HSE12 predicts that PbBF5 (space group No. 31) has a calculated band gap of 7.26 eV.

PBEsol predicts that Y2PdMn3Sn4 (space group No. 115) has a calculated band gap of 0.00 eV.

r2SCAN predicts that Nb2GeAs3 (space group No. 115) has a calculated band gap of 0.00 eV.

r2SCAN gives CsNa2P (space group Fm-3m) a calculated band gap of 1.36 eV.

DD-RSH-CAM predicts that ordered Mg0.5Zn0.5S (space group No. 160) has a calculated band gap of 4.67 eV.

HSE06 predicts that MgCu2SnTe4 (space group No. 121) has a calculated band gap of 0.99 eV.

HSE12 predicts that MgSc2O (space group No. 166) has a calculated band gap of 0.00 eV.

AK13 gives ordered HfSe1.25S0.75 (space group No. 6) (ordered Pm structure with 46% unlike-atom pairs) a calculated band gap of 1.22 eV.

HSE06 predicts that CuMn2Se4 (space group No. 227) (AFM ↑↑↓↓) has a calculated band gap of 0.00 eV.

PBEsol gives Pd3AgCu2Au2 (space group R3m) a calculated band gap of 0.00 eV.

HSE06 predicts that ScPdCu3Ni (space group No. 160) has a calculated band gap of 0.00 eV.

HSE06 gives SrScPt2Ga2 (space group No. 164) a calculated band gap of 0.00 eV.

HSE06 gives Rh5PtNi4 (space group No. 156) (-3.6% strain along the [0001] axis, no transverse cell relaxation) a calculated band gap of 0.00 eV.

HSE06 predicts that Hg5Zn2Se3Te4 (space group No. 160) (keeping the Cd5Zn2Se3Te4 lattice) has a calculated band gap of 0.00 eV.

HSE06 predicts that Pd2AlPb (space group No. 14) has a calculated band gap of 0.00 eV.

HISS predicts that Cd3Y4Fe2 (space group No. 10) (ferromagnetic (010) planes stacked antiferromagnetically) has a calculated band gap of 0.00 eV.

LDA predicts that IrCo4Ni3 (space group No. 156) has a calculated band gap of 0.00 eV.

LDA gives L10 MnGa (+3% uniaxial deformation along [110]) (remark: not the ground state) a calculated band gap of 0.00 eV.

vdW-DF-cx+SOC gives B2 PuS a calculated band gap of 0.00 eV. Measurements on PuS (Fm-3m) find a band gap of 0.24 eV.

HISS predicts that Rb3NbSe2Te2 (space group No. 42) has a calculated band gap of 2.42 eV.

HSE06+D3 gives CAl4Cl6O (space group No. 160) (at 1 gigapascals) a calculated band gap of 3.33 eV.

HSE06 predicts that Lu3In3Se2S4 (space group No. 1) has a calculated band gap of 1.20 eV.

HSE06+D3(BJ) gives Pt3SeS3Te2 (space group No. 156) (ordered P3m1 structure with 0% unlike-atom pairs) a calculated band gap of 0.00 eV.

HSE06 gives Sr2Zn3Al5 (space group No. 115) (+1.5% (110) biaxial strain) a calculated band gap of 0.00 eV.